DFT results

low quartz (silica), Hf–Na defect pair (Hf_Si–Na_i), charge 0, spin 1/2, about C1 symmetry, nucleus: Na with 6 O at 2.12 to 2.47 Å, part of the defect, 3.2 Å from the atom with the most spin / r2SCAN on HSE06 geometries (remark: this charge is never the stable one) / ²³Na quadrupolar coupling constant CQ: -5.26 MHz / ∫(ρ↑ − ρ↓) dV over the atom's Voronoi cell: 0.007 electrons